1. ScPtPdIn [F-43m]: r2SCAN+rVV10 density of states within about 0.2 eV of the Fermi level 0.445 states/eV per atom, mean Fermi velocity 7.118 10⁵ m/s
2. TiS2 [R3m]: DFT-LDA density of states within about 0.2 eV of the Fermi level 0.659 states/eV per atom, mean Fermi velocity 1.838 10⁵ m/s
3. SnIn2AgAu2 [P-4m2]: HSE12s density of states within about 0.2 eV of the Fermi level 0.278 states/eV per atom
4. LiRh2Zr [P4/mmm], strained +1.2% in shear between [110] and [001]: DFT-LDA density of states within about 0.2 eV of the Fermi level 0.439 states/eV per atom, mean Fermi velocity 5.164 10⁵ m/s, energy relative to the unstrained cell 0.488 meV/atom, shear stress 0.911 GPa
5. In5PAsSb3 [R3m]: GGA-PBEsol density of states within about 0.2 eV of the Fermi level 0.051 states/eV per atom, shear modulus (Hill average) 22.11 GPa, Young's modulus (Hill average) 57.50 GPa, elastic constant C11 80.55 GPa, elastic constant C12 33.76 GPa, elastic constant C13 28.35 GPa
6. Al6TiSc [P-6m2]: GGA-PBEsol density of states within about 0.2 eV of the Fermi level 0.449 states/eV per atom
7. LaYMo2B2N2 [P4mm]: GGA-PBEsol density of states within about 0.2 eV of the Fermi level 0.235 states/eV per atom, shear modulus (Hill average) 82.76 GPa, Young's modulus (Hill average) 216.3 GPa, elastic constant C11 257.2 GPa, elastic constant C12 212.0 GPa, elastic constant C13 87.63 GPa
8. Al2GaAg2 [P-3m1], keeping the Pd2GaAl2 lattice: GGA-PBEsol density of states within about 0.2 eV of the Fermi level 0.295 states/eV per atom, Drude plasma energy (mean over directions) 6.663 eV, Drude plasma energy (in the basal plane) 7.083 eV, Drude plasma energy (along c) 5.732 eV, resistivity times mean free path, ρλ (mean over directions) 11.48 10⁻¹⁶ Ω m², resistivity times mean free path, ρλ (in the basal plane) 10.43 10⁻¹⁶ Ω m²
9. PdLa [Cmcm]: GGA-PBEsol density of states within about 0.2 eV of the Fermi level 0.757 states/eV per atom, mean Fermi velocity 4.917 10⁵ m/s
10. CuPdPtHf [I-4m2]: HSE06 hybrid DFT density of states within about 0.2 eV of the Fermi level 0.298 states/eV per atom, mean Fermi velocity 6.731 10⁵ m/s
11. Al3Co4Fe [P4/mmm], keeping the FeCo4Ga3 lattice: HSE12s density of states within about 0.2 eV of the Fermi level 0.279 states/eV per atom, spin polarisation near the Fermi level -35.84 %, largest spin moment on one atom 3.576 μB
12. Zn5SSe2Te2 [R3m]: OFR2 density of states within about 0.2 eV of the Fermi level 0.242 states/eV per atom
13. Al2RhNi [I-4m2]: r2SCAN+rVV10 density of states within about 0.2 eV of the Fermi level 0.463 states/eV per atom, mean Fermi velocity 4.869 10⁵ m/s
14. ZnAu3Ag2 [P4/mmm], keeping the Ag2Pd3Zn lattice: GGA-PBEsol density of states within about 0.2 eV of the Fermi level 0.276 states/eV per atom
15. CaLaZnCu [P3m1]: r2SCAN+SOC density of states within about 0.2 eV of the Fermi level 0.738 states/eV per atom
16. BaCdCu2P2 [P-3m1]: WC density of states within about 0.2 eV of the Fermi level 0.159 states/eV per atom